DFT results

With r²SCAN, we obtain for CaGeF6 [R-3] a bulk modulus of 12 GPa.